Computed values

At the GGA-PBEsol level, cubic CaHe2SnF6 [Fm-3m] shows a bulk modulus of 59 GPa.
At the GGA-PBEsol level, monoclinic GaAl2As2Sb [Pm] shows a bulk modulus of 65 GPa.